Calculated properties

r²SCAN gives PRbS3 (Immm, #71) a cell volume per atom of 28.2 A^3/atom.
r²SCAN predicts that Al3Cu2Rh (Cmmm, #65) (remark: doubtful) has a ħω_p (directional average) of 5.536 eV.
HSE predicts that HfZrNb2Si2 (I4mm) has a computed energy band gap of 0.00 eV.
vdW-DF2 predicts that V3PdAu (Fmm2) has an electronic DOS in a window of about ±0.4 eV centered on the Fermi energy of 0.949 states/eV per atom.